At the DFT (PBE) level, ZrNbN2 [P3m1] shows a volume per atom of 14.3 Å³/atom.
At the MACE-MPA-0 (machine-learned potential) level, Ge3Zr2HfO9 [P-3m1] (remark: without LO-TO splitting) shows a highest-frequency Γ mode without LO–TO splitting of 877 1/cm.
At the r2SCAN meta-GGA level, Ac₂HgZn [No. 225] shows an electronic DOS in a window of about ±0.2 eV centered on the Fermi energy of 1.023 states/eV per atom, a modulus of rigidity (Hill average) of 22.72 GPa, a VRH-averaged elastic modulus E of 58.68 GPa, a C11 of 70.97 GPa, a C12 of 34.78 GPa and a C44 of 26.46 GPa.
At the DFT (PBE) level, GaAl2NP2 [Imm2] shows a crystal density of 3.221 g/cm^3, a mean nearest-neighbor separation of 2.086 Å, an a of 3.670 Å, a b of 11.00 Å, a lattice parameter c of 5.098 Å and a ⟨d⟩ from the P site to its 4 NNs of 2.359 Å.
According to DFT (PBEsol), Al₃As₂N [No. 119] has a theoretical direct band gap of 0.211 eV.
According to revPBE, w-boron nitride [No. 186] (-1.2% uniaxial strain along [1-100]) has a hole conductivity effective mass (directional harmonic mean) of 0.692 m_e, a strain energy of 2.506 meV/atom and a longitudinal stress in uniaxial tension (+) or compression (−) of -11.04 GPa.
According to DFT (PBEsol), SiO2 [I41/amd] has a theoretical E_gap of 6.03 eV. In the lab, SiO2 (quartz, P3121) shows a band gap of 9.0 eV (approximate).
According to PBE0@PBE, zinc-blende aluminum antimonide (at 1.5 GPa) has a theoretical E_gap of 2.35 eV. As measured, AlSb (zincblende, F-43m) at ambient pressure has a band gap of 1.6 eV (0 K).
At the PET-OMat-S (machine-learned potential) level, Sb3Ga3P2As4 [Cm] shows a formation energy of -0.07 eV atom⁻¹.
According to DFT (PBEsol), zinc telluride [No. 186] (+1.5% uniaxial strain along [11-20]) has an a of 4.277 Å, a lattice parameter c of 27.91 Å, a crystal density of 5.741 g/cm^3, a mean nearest-neighbor separation of 2.621 Å, a shortest Te–X distance (X in the first shell) of 2.620 Å and a longest Te–X distance (X = first-shell neighbor) of 2.633 Å. In the lab, unstrained ZnTe (F-43m) shows a density of 5.636 g/cm³ (300 K).
According to DFT (PBEsol), an isolated sheet of NbScSe₆ (remark: doubtful) has an electronic DOS in a window of about ±0.2 eV centered on the Fermi energy of 0.246 states/eV per atom.
According to DFT (PBEsol), CdCuGaO₃ [No. 156] (at 8 GPa) has an electronic DOS in a window of about ±0.2 eV centered on the Fermi energy of 0.567 states/eV per atom.